DFT results

Task: estimate the PBE result for CsLi4F5 (C2/m).
Answer: ρ 3.11 g/cm^3, energy above the convex hull of competing phases 39 meV per atom and E_coh per atom 4.15 eV atom⁻¹

Task: estimate the r2SCAN+rVV10 result for Ca2PdI2 (P-3m1).
Answer: formation energy per atom -1.2 eV atom⁻¹